DFT results

formula; symmetry; system; functional; remark; result; lab value
CaFe2F8; I422; -; PBE+U; -; "unit cell dimension a 5.219 Å; c-axis lattice parameter 10.94 Å"; -
molybdenum diselenide; -; 2D slab; LDA; -; valence band maximum below the vacuum level 5.57 eV; -
HfSiO4; F-43m; -; GGA-PBE; -; heat of formation -3.07 eV atom⁻¹; HfSiO4 (hafnon (zircon structure), I41/amd): formation enthalpy = -2050.6 kJ/mol (298 K, drop solution calorimetry)
hafnium zirconium nitride (HfZrN2); P4/mmm; biaxially strained by +3% in the (100) plane; GGA-PBEsol; -; "c-axis lattice parameter 4.661 Å; density ρ 10.27 g/cc; mean NN distance 2.274 Å; minimum first-shell coordination distance d_min of N 2.274 Å; longest N bond length in the first coordination shell 2.331 Å; out-of-plane strain normal to (100) -1.889 %"; -
Hf2SSe3; P3m1; biaxially strained by +2% in the (0001) plane; PBE+D3(BJ); -; out-of-plane strain normal to (0001) -0.833 %; -
cadmium zinc sulfide (CdZnS2); P3m1; biaxially strained by -3% in the (11-20) plane; Stillinger-Weber (force field); without LO-TO splitting; highest optical phonon frequency at Γ 484 cm⁻¹; -
gold strontium tin oxide (Au2SrSnO4); P-3m1; -; GGA-PBE; doubtful: the average over energy may be far from the value at the Fermi level itself, and can even change the other way; DOS near EF (about ±0.2 eV) 0.691 states/eV per atom; -
SnGeO4; P21/c; +1% biaxial strain in the (001) plane, other dimensions held; revPBE+D3; -; harmonic mean of the directional hole effective masses 1.688 m0; -
MgZn5As4; P-42m; -; PET-OMat-S (machine-learned potential); -; heat of formation -0.06 eV atom⁻¹; -
PZT 50/50; Pmm2; (100) plane strained biaxially by +1%, remaining dimensions unchanged; MACE-MPA-0 (machine-learned potential); doubtful: it relaxed to a cell whose proportions differ from the given one's by over 8%; "E(ε) − E(0) 1.552 meV/atom; average in-plane stress (tensile positive) 1.635 GPa"; -
intermetallic TaW2; Fmmm; biaxially strained by +1.5% in the (001) plane; GGA-PBE; -; "DOS near EF (about ±0.2 eV) 0.477 states/eV per atom; ⟨vF⟩ 7.190 10⁵ m/s; E(ε) − E(0) 9.016 meV/atom; average in-plane stress (tensile positive) 5.535 GPa"; -
CdHgSTe; R3m; biaxially strained by -1.5% in the (0001) plane; GGA-PBE; -; lowest ω_opt(Γ) (< 0 if imaginary) 23.61 cm⁻¹; -
intermetallic Co5Ag6Cu; P3m1; (10-10) plane strained biaxially by -3.6%, remaining dimensions unchanged; GGA-PBE; -; net magnetic moment μ 0.71 Bohr magnetons per atom; -
GeSb2Se4; I-4m2; under an applied pressure of 1.5 GPa; r²SCAN; -; relative volume variation -2.472 %; -
TaNbCN; P3m1; biaxially strained by -2.4% in the (0001) plane; GGA-PBEsol; -; "DOS near EF (about ±0.2 eV) 0.343 states/eV per atom; ⟨vF⟩ 4.788 10⁵ m/s; E(ε) − E(0) 28.92 meV/atom; average in-plane stress (tensile positive) -18.96 GPa"; -
HfSi5N8; Pm; -; GGA-PBE; -; "density ρ 4.397 g/cc; mean NN distance 1.760 Å; unit cell dimension a 7.825 Å; lattice constant b 3.003 Å; c-axis lattice parameter 7.865 Å; conventional unit-cell parameter β 118.3 °"; -
silver platinum yttrium oxide (AgPt2YO4); I4/mmm; -; GGA-PBE; -; heat of formation -1.08 eV atom⁻¹; -
aluminium oxide; R3m; +2.4% uniaxial strain parallel to [0001]; GGA-PBE; -; mean lateral strain ε_lat -0.346 %; -
HfVSe4; P-3m1; -; r²SCAN; -; "DOS near EF (about ±0.4 eV) 0.399 states/eV per atom; degree of spin polarisation around EF 68.46 %; maximum site-projected spin moment 1.435 μ_B"; -
InGa2N2Sb; Imm2; +2% biaxial strain in the (001) plane; r²SCAN+D4; -; DOS near EF (about ±0.2 eV) 0.189 states/eV per atom; -
BaSrCa2Ti4O12; I4/mmm; biaxially strained by +1% in the (001) plane; GGA-PBE; -; "unit cell dimension a 5.618 Å; c-axis lattice parameter 15.61 Å; density ρ 4.641 g/cc; mean NN distance 2.114 Å; minimum first-shell coordination distance d_min of Ti 1.909 Å; longest Ti bond length in the first coordination shell 1.994 Å"; -
TaNb3As2P2; Cm; -; MACE-MPA-0 (machine-learned potential); -; volume per atom 16.5 Å^3/atom; -
titanium molybdenum silicide (TiMo2Si6); C222; shear strain of +1.5% between the [010] and [001] directions; GGA-PBE; -; theoretical band-gap energy 0.00 eV; -
barium aluminum tantalate; P4/mmm; -; GGA-PBEsol; -; volume per atom 12.8 Å^3/atom; -